Calculated properties

According to DD-RSH-CAM, Ga on Si's site in Si2CN4 in Aea2 (remark: this charge state isn't settled) has a shortest Ga–N separation, defect charge +1 of 1.83 angstrom and a displacement of Ga from the lattice site in charge state +1 of 0.07 angstrom.